DFT results

When an O atom (bonded to 1 H at 0.98 Å and 2 Zn at 1.93 to 1.97 Å; bonded to the added H; 1.2 Å into the amorphous InGaZn4O7 from the interface) at Si on Zn's site with added H (charge +1; 2.6 Å into the amorphous InGaZn4O7 from the interface) in a stack of amorphous InGaZn4O7 with an amorphous Al2O3 overlayer is calculated with r2SCAN ΔSCF on HSE06 geometries (remark: atoms' shifts narrowly missed their lab check; one small model of the interface; includes a wider rearrangement of the stack), the O 1s core-level shift with respect to the mean binding energy in the interior of a-InGaZn4O7 without the defect is 1.30 eV.
We ran HSE06 ΔSCF on r2SCAN geometries on Si on Ga's site next to a vacancy of Ga in InGaZnO4 (P2/m) (Ga and Zn ordered in rows, charge -2, atom: O with 1 Si at 1.60 Å and 2 Zn at 1.95 to 2.15 Å, 1.6 Å from the defect) (remark: such values missed their lab check) and found that its O 1s core-level shift relative to the same site in the perfect crystal is -0.77 eV and its O 1s core-level shift with respect to the site-averaged pristine bulk value is -0.49 eV.
We ran HSE06 ΔSCF on r2SCAN geometries on an arsenic-for-gallium substitution (AsGa) in β-Ga2O3 (C2/m, no. 12) (charge +2, on the Ga site with 4 O at 1.84 to 1.87 Å, atom: O with 1 As at 1.71 Å and 2 Ga at 1.93 to 2.13 Å, 1.7 Å from the defect) (remark: such values missed their lab check) and found that its O 1s core-level shift relative to the same site in the perfect crystal is 2.22 eV and its O 1s core-level shift with respect to the site-averaged pristine bulk value is 2.35 eV.
We ran LAK ΔSCF on r2SCAN geometries on an O atom (neighbours Ga at 1.91 Å (which has 5 O), Zn at 1.94 Å (4 O), Zn at 2.07 Å (4 O), Zn at 2.22 Å (4 O); 3.93 Å from the defect) at an O vacancy (charge 0; the missing O was bonded to 3 In and 1 Ga; nearest metals Ga at 1.7 Å, In at 2.2 Å, In at 2.5 Å, In at 2.6 Å and Zn at 3.1 Å) in amorphous In-Ga-Zn-O (In:Ga:Zn = 1:3:2) (remark: not checked against measurements; a learned potential made the glass) and found that its E_B(O 1s) − ⟨E_B(O 1s, defect-free film)⟩ is 0.21 eV.
We ran LAK ΔSCF on r2SCAN geometries on an O atom (neighbours Ga at 1.85 Å (which has 4 O), Zn at 2.03 Å (4 O), In at 2.12 Å (5 O); 3.22 Å from the defect) at an O vacancy (charge 0; the missing O was bonded to 3 In; nearest metals In at 1.3 Å, In at 2.2 Å, In at 3.0 Å, Zn at 3.3 Å and In at 3.3 Å) in amorphous In-Ga-Zn-O (In:Ga:Zn = 5:1:6) (remark: not checked against measurements; a learned potential made the glass; includes a lasting rearrangement of the glass) and found that its E_B(O 1s) − ⟨E_B(O 1s, defect-free film)⟩ is -0.05 eV.
We ran PBEsol ΔSCF on r2SCAN geometries on Si on Hf's site next to interstitial N in monoclinic HfO2 (P21/c) (charge +1, atom: O with 1 N at 1.42 Å and 2 Hf at 2.11 to 2.26 Å, 1.4 Å from the defect) (remark: such values missed their lab check) and found that its O 1s core-level shift relative to the same site in the perfect crystal is 2.02 eV and its O 1s core-level shift with respect to the site-averaged pristine bulk value is 1.79 eV.
When an O atom (neighbours Ga at 1.90 Å (which has 4 O), Ga at 2.01 Å (5 O), Ga at 2.08 Å (6 O), In at 2.25 Å (6 O); 3.87 Å from the defect) at interstitial H (charge -1; as H on metal; nearest metals In at 1.9 Å, In at 2.3 Å, In at 2.7 Å, In at 3.2 Å and Ga at 3.4 Å) in amorphous In-Ga oxide (In:Ga = 1:1) is calculated with LAK ΔSCF on r2SCAN geometries (remark: not checked against measurements; a learned potential made the glass; usually not the lowest form at this charge; without the cell's charged background, about 0.2 eV higher per unit of positive charge), the E_B(O 1s) − ⟨E_B(O 1s, defect-free film)⟩ is 0.19 eV.
We ran r2SCAN ΔSCF on a hydrogen–oxygen defect pair (H_i–O_P) in In1 P1 (charge +2, atom: O with 1 H at 0.98 Å and 2 In at 2.29 Å, part of the defect) (remark: such values missed their lab check; one k-point can split like atoms by about 0.3 eV) and found that its O 1s BE shift referenced to the oxygen-on-phosphorus defect with charge +1 is 1.46 eV, its initial-state contribution to the O 1s core-level shift relative to substitutional O on the P site in charge state +1 is 0.26 eV and its core-hole screening contribution to the O 1s binding-energy shift with respect to substitutional O_P with charge +1 is 1.20 eV.
When an O atom (bonded to 3 Al at 1.80 to 1.91 Å; 1.9 Å from the defect's centre; 5.2 Å into the amorphous Al2O3 from the interface) at an O vacancy with added 2 F (charge 0; 5.6 Å into the amorphous Al2O3 from the interface) in a stack of amorphous InGaZnO4 with an amorphous Al2O3 overlayer is calculated with PBEsol ΔSCF on HSE06 geometries (remark: atoms' shifts narrowly missed their lab check; one small model of the interface; the band offset between the layers probably has the wrong sign), the O 1s core-level shift with respect to the mean binding energy in the interior of a-InGaZnO4 without the defect is 1.12 eV, the initial-state component of the O 1s binding-energy shift, referenced to the average peak position inside the pristine a-InGaZnO4 is -0.25 eV and the final-state relaxation component of the oxygen 1s photoemission shift from the average line inside the amorphous InGaZnO4 before the defect is introduced is 1.37 eV.
When an O atom (bonded to 1 H at 1.00 Å and 3 Hf at 2.14 to 2.34 Å; bonded to the added H; 4.2 Å into the amorphous HfO2 from the interface) at interstitial H (charge +1; 4.7 Å into the amorphous HfO2 from the interface) in a stack of amorphous Al2O3 with an amorphous HfO2 overlayer is calculated with PBEsol ΔSCF on HSE06 geometries (remark: atoms' shifts narrowly missed their lab check; one small model of the interface), the O 1s core-level shift with respect to the mean binding energy in the interior of a-HfO2 without the defect is 1.34 eV, the initial-state component of the O 1s binding-energy shift, referenced to the average peak position inside the pristine a-HfO2 is 0.80 eV and the final-state relaxation component of the oxygen 1s photoemission shift from the average line inside the amorphous HfO2 before the defect is introduced is 0.54 eV.
When an O atom (bonded to H and C, and to Ru of the surface) of intact adsorbed CF3COOH on bare Ru(0001) (coverage 0.99 per nm²) is calculated with PBEsol ΔSCF on r2SCAN+rVV10 geometries (remark: not checked against measurements), the binding-energy shift ΔE_b of the O 1s photoemission peak after adding the work function of the surface without adsorbates, taking O attached to H and C in gas-phase CF3COOH as zero is -3.57 eV.
We ran LAK ΔSCF on r2SCAN geometries on an O atom (of a hydroxyl; neighbours Zn at 2.03 Å (which has 4 O), Zn at 2.11 Å (5 O), In at 2.18 Å (6 O); H at 0.983 Å; 0.98 Å from the defect) at interstitial H (charge +1; as a hydroxyl; nearest metals In at 2.5 Å, Zn at 2.5 Å, Zn at 2.5 Å, Ga at 2.9 Å and In at 3.2 Å) in amorphous In-Ga-Zn oxide (In:Ga:Zn = 1:1:2) (remark: a learned potential made the glass; without the cell's charged background, about 0.2 eV higher per unit of positive charge) and found that its E_B(O 1s) − ⟨E_B(O 1s, defect-free film)⟩ is 2.00 eV.
We ran PBEsol ΔSCF on r2SCAN+rVV10 geometries on an O atom (in CH3O3S; bonded to S; one of 2 alike) of reacted MeSO3H (split into CH3O3S (on Si) and H (on O)) on dried non-crystalline SiO2 with strained, surface-exposed Si and free OH at an areal density of 1.4 nm⁻² (surface concentration Γ = 0.69 nm⁻²) (remark: not checked against measurements; one small patch, and a learned potential made the glass; the surface is metastable, as it has a lower form; other products may be lower) and found that its O 1s CLS w.r.t. the S-bound O site of gas-phase MsOH is -0.24 eV.
When an added O atom (bonded to 1 Ta at 1.99 Å and 2 Hf at 2.03 to 2.17 Å; 2.2 Å into the amorphous HfO2 from the electrode's outer plane) at interstitial O (2.2 Å into the amorphous HfO2 from the electrode's outer plane) in a stack of amorphous HfO2 capacitor with TaN(001) electrodes and 4.8 excess O atoms per nm² is calculated with LAK ΔSCF on r2SCAN geometries (remark: atoms' shifts narrowly missed their lab check; one small model of the interface; the stack has a lower, rebuilt form; the shift's zero is unsure by a few tenths of an eV), the O 1s XPS chemical shift from the mean binding energy 3–5.5 Å from the metal electrode in defect-free amorphous HfO2 is -0.76 eV.
When an O atom (bonded to 2 Al at 1.73 to 1.74 Å with an angle of 138°; 4.9 Å from the defect's centre; 1.8 Å into the amorphous Al2O3 from the interface) at an O vacancy (charge +2; 2.8 Å into the amorphous In3GaZn2O8 from the interface) in a stack of amorphous In3GaZn2O8 with an amorphous Al2O3 overlayer is calculated with r2SCAN ΔSCF on HSE06 geometries (remark: atoms' shifts narrowly missed their lab check; one small model of the interface; includes a wider rearrangement of the stack; atoms move off their sites), the E_B(O 1s, with defect) − E_B(O 1s, same atom without defect) is 0.73 eV.
When an O atom (bonded to 3 Si at 1.76 to 1.85 Å; 1.8 Å from the defect's centre; 4.3 Å into the amorphous SiO2 from the interface) at a Si dangling bond (backed by three O) (charge +1; 3.4 Å into the amorphous SiO2 from the interface) in a stack of SiO2 on Si(001) is calculated with PBEsol ΔSCF on HSE06 geometries (remark: atoms' shifts narrowly missed their lab check; one small model of the interface; a final state kept from drawing electrons into an empty level), the E_B(O 1s, with defect) − E_B(O 1s, same atom without defect) is 2.59 eV, the initial-state O 1s binding energy shift relative to the same atom in the defect-free structure is 2.97 eV and the final-state (screening) contribution to the O 1s binding energy shift relative to the same atom in the defect-free structure is -0.38 eV.
We ran PBEsol ΔSCF on HSE06 geometries on an O atom (bonded to 3 Al at 1.79 to 2.17 Å; 5.1 Å from the defect's centre; 4.7 Å into the amorphous Al2O3 from the interface at the N face (000-1) of GaN) at an O vacancy (charge 0; 4.8 Å into the amorphous Al2O3 from the interface at the Ga face (0001) of GaN) in a stack of Al2O3 film on the GaN(0001) substrate (remark: atoms' shifts narrowly missed their lab check; one small model of the interface; the glass has partly ordered) and found that its E_B(O 1s, with defect) − E_B(O 1s, same atom without defect) is -0.03 eV, its initial-state O 1s binding energy shift relative to the same atom in the defect-free structure is -0.02 eV and its final-state (screening) contribution to the O 1s binding energy shift relative to the same atom in the defect-free structure is -0.01 eV.
We ran HSE06 ΔSCF on r2SCAN geometries on a phosphorus-for-germanium substitution (PGe) in α-quartz GeO2 (P3121, no. 152) (charge +1, atom: O with 1 P at 1.55 Å and 1 Ge at 1.80 Å, 1.5 Å from the defect) (remark: such values missed their lab check) and found that its ΔE_B(O 1s) relative to the perfect crystal is 2.07 eV.
We ran r2SCAN ΔSCF on HSE06 geometries on an O atom (bonded to 3 Al at 1.74 to 1.92 Å; 1.0 Å into the amorphous Al2O3 from the interface) in a stack of amorphous SiO2 with an amorphous Al2O3 overlayer (remark: atoms' shifts narrowly missed their lab check; one small model of the interface) and found that its O 1s BE shift (reference: mean peak position inside the amorphous Al2O3 film) is -0.21 eV.
When an O atom (bonded to H and C, and to Ti of the surface) of intact adsorbed hexafluoroacetylacetone (enol) on TiSi2(001) (Strukturbericht C54, clean surface) (surface concentration Γ = 0.64 nm⁻²) is calculated with RPBE ΔSCF on r2SCAN+rVV10 geometries (remark: not checked against measurements; the thin slab distorts; the surface is metastable, as it has a lower form), the core-level O 1s binding-energy shift (relative to O bonded to H and C in gaseous Hhfac, after adding the adsorbate-free surface's work function) is -2.49 eV.
When an O atom (bonded to 2 Zr at 2.10 to 2.43 Å and 2 Hf at 2.13 to 2.33 Å; 4.0 Å into the orthorhombic Hf0.5Zr0.5O2 from the electrode's outer plane that the polarization points away from) in a stack of o-Hf0.5Zr0.5O2 layer with TiN(111) contacts on both sides and a surplus of 5.6 O atoms per nm² is calculated with LAK ΔSCF on r2SCAN geometries (remark: atoms' shifts narrowly missed their lab check; one small model of the interface; the oxide has a head-to-head domain wall; the shift's zero is unsure by a few tenths of an eV), the O 1s core-level shift relative to the mean binding energy in orthorhombic Hf0.5Zr0.5O2 3 to 5.5 Å from the metal is -0.17 eV.
We ran r2SCAN ΔSCF on HSE06 geometries on an O atom (bonded to 2 Si at 1.60 to 1.67 Å with an angle of 148°; 3.4 Å from the defect's centre; 1.6 Å into the amorphous SiO2 from the interface at the C face (000-1) of 4H-SiC) at interstitial C (charge -1; spin moment 1 μB; 0.4 Å into the amorphous SiO2 from the interface at the C face (000-1) of 4H-SiC) in a stack of model 3 of the polar SiO2/4H-SiC interfaces (remark: atoms' shifts narrowly missed their lab check; one small model of the interface; the mean of any spin-split line; a lower structure may be missing) and found that its E_B(O 1s, with defect) − E_B(O 1s, same atom without defect) is -1.31 eV.
When an O atom (bonded to 2 Zn at 1.85 to 1.89 Å and 1 In at 2.01 Å; 2.8 Å from the defect's centre; 0.2 Å into the amorphous InGaZnO4 from the interface) at an O vacancy with added F (charge +1; 2.6 Å into the amorphous InGaZnO4 from the interface) in a stack of amorphous InGaZnO4 with an amorphous HfO2 overlayer is calculated with PBEsol ΔSCF on HSE06 geometries (remark: atoms' shifts narrowly missed their lab check; one small model of the interface; includes a wider rearrangement of the stack), the O 1s core-level shift with respect to the mean binding energy in the interior of a-InGaZnO4 without the defect is -0.30 eV, the initial-state component of the O 1s binding-energy shift, referenced to the average peak position inside the pristine a-InGaZnO4 is -0.38 eV and the final-state relaxation component of the oxygen 1s photoemission shift from the average line inside the amorphous InGaZnO4 before the defect is introduced is 0.08 eV.
When an O atom (in C6H5CoO; bonded to C, and to 2 W of the surface) of reacted CoCp(CO)2 (split into C6H5CoO (on W) and CO (on W)) on bare W(110) (coverage 0.88 per nm²) is calculated with PBEsol ΔSCF on r2SCAN+rVV10 geometries (remark: not checked against measurements; other products may be lower), the core-level O 1s binding-energy shift (relative to O bonded to C in gaseous CoCp(CO)2, after adding the adsorbate-free surface's work function) is -2.72 eV.
When an O atom (bonded to 2 Al at 1.75 to 1.83 Å and 1 Mo at 2.17 Å; bonded to the added Mo; 3.7 Å into the amorphous Al2O3 from the electrode's outer plane) at Mo on Al's site (1.9 Å into the amorphous Al2O3 from the electrode's outer plane) in a stack of amorphous Al2O3 between Mo(110) electrodes with 6.2 more O per nm² is calculated with r2SCAN ΔSCF (remark: atoms' shifts narrowly missed their lab check; one small model of the interface; the stack has a lower, rebuilt form; includes a wider rearrangement of the stack; the shift's zero is unsure by a few tenths of an eV), the O 1s XPS chemical shift from the mean binding energy 3–5.5 Å from the metal electrode in defect-free amorphous Al2O3 is -1.30 eV.
We ran r2SCAN ΔSCF on the O atom (of those within 4 Å) whose 1s level changes most at an O vacancy holding one H (charge +1) in amorphous In-Ga-Zn oxide (In:Ga:Zn = 3:2:1) (remark: not checked against measurements; a learned potential made the glass; without the cell's charged background, about 0.2 eV higher per unit of positive charge; some sites include a lasting rearrangement of the glass) and found that its O 1s ⟨ΔE_b⟩ over 6 sites (zero at the mean O binding energy of the film without defects) is 0.75 eV, its O 1s core-level binding energy shift relative to the O average in the defect-free film (minimum over 6 sites) is -0.19 eV and its maximum ΔE_B(O 1s) over 6 sites, referenced to the mean for O in the defect-free film is 1.57 eV.
When an O atom (bonded to 1 Si at 1.61 Å and 2 Hf at 2.25 to 2.31 Å; 4.6 Å from the defect's centre; 0.2 Å into the monoclinic HfO2 from the interface) at an O vacancy with 2 La in place of 2 Hf beside it (charge -1; spin moment 1 μB; 0.9 Å into the monoclinic HfO2 from the interface) in a stack of (001)-oriented monoclinic HfO2 on amorphous SiO2 is calculated with HSE06 ΔSCF (remark: atoms' shifts narrowly missed their lab check; one small model of the interface; the mean of any spin-split line; includes a wider rearrangement of the stack), the E_B(O 1s, with defect) − E_B(O 1s, same atom without defect) is -0.18 eV.
We ran PBEsol ΔSCF on HSE06+D3(BJ) geometries on an O atom (bonded to 3 Hf at 2.00 to 2.11 Å; 3.8 Å from the defect's centre; 4.4 Å into the amorphous HfO2 from the interface) at an O dangling bond (backed by three Hf) (charge -1; 2.0 Å into the amorphous HfO2 from the interface) in a stack of amorphous HfO2/monolayer WS2 stack (remark: atoms' shifts narrowly missed their lab check; one small model of the interface) and found that its O 1s core-level shift with respect to the mean binding energy in the interior of a-HfO2 without the defect is -0.12 eV, its initial-state component of the O 1s binding-energy shift, referenced to the average peak position inside the pristine a-HfO2 is -0.15 eV and its final-state relaxation component of the oxygen 1s photoemission shift from the average line inside the amorphous HfO2 before the defect is introduced is 0.03 eV.
When an O atom (in CH3O3S; bonded to S, and to Zr of the surface; one of 2 alike) of reacted MeSO3H (split into CH3O3S (on Zr) and H (on O)) on (-111)-oriented monoclinic ZrO2 after surface hydroxylation (4.5 × 10¹⁴ OH/cm² in bridging sites) (surface concentration Γ = 0.75 nm⁻²) is calculated with HSE06 ΔSCF on r2SCAN+rVV10 geometries (remark: not checked against measurements; other products may be lower), the O 1s CLS w.r.t. the S-bound O site of gas-phase MsOH is -1.34 eV.
When an O atom (bonded to 1 Al at 1.82 Å and 3 W at 2.19 to 2.28 Å; 1.5 Å outside the electrode's outer plane) in a stack of pair of W(110) electrodes separated by amorphous Al2O3 is calculated with LAK ΔSCF on r2SCAN geometries (remark: atoms' shifts narrowly missed their lab check; one small model of the interface; the stack has a lower, rebuilt form; the shift's zero is unsure by a few tenths of an eV), the O 1s core-electron binding energy shift (ΔCEBE), zeroed at the mean for amorphous Al2O3 lying 3 to 5.5 Å from the metal is -0.62 eV.
When an O atom (bonded to 3 Hf at 2.02 to 2.07 Å; 4.0 Å into the amorphous HfO2 from the electrode's outer plane) in a stack of metal-insulator-metal stack (amorphous HfO2, W(110) electrodes, O excess of 6.2 atoms/nm²) is calculated with PBEsol ΔSCF on r2SCAN geometries (remark: atoms' shifts narrowly missed their lab check; one small model of the interface; the stack has a lower, rebuilt form; the shift's zero is unsure by a few tenths of an eV), the O 1s core-electron binding energy shift (ΔCEBE), zeroed at the mean for amorphous HfO2 lying 3 to 5.5 Å from the metal is 0.12 eV, the O 1s binding energy shift due to initial-state effects, relative to the mean over O atoms in the amorphous HfO2 lying 3 to 5.5 Å from the metal is 0.10 eV and the final-state part of the O 1s CLS (vs. a-HfO2 mean, 3–5.5 Å from the metal) is 0.02 eV.
We ran HSE06 ΔSCF on r2SCAN geometries on an O atom (neighbours Zn at 1.92 Å (which has 3 O), Zn at 1.98 Å (4 O), In at 2.15 Å (6 O); 2.23 Å from the defect) at an O vacancy holding one H (charge -1; as H on metal; the missing O was bonded to 1 In and 3 Zn; nearest metals Zn at 1.5 Å, Zn at 1.7 Å, Zn at 1.8 Å, Zn at 2.6 Å and Zn at 2.9 Å) in amorphous In-Zn oxide (In:Zn = 1:3) (remark: not checked against measurements; a learned potential made the glass; metals trap two of the electrons, and in HSE06 such forms are almost never as stable as charge +1; without the cell's charged background, about 0.2 eV higher per unit of positive charge) and found that its E_B(O 1s) − ⟨E_B(O 1s, defect-free film)⟩ is -0.76 eV.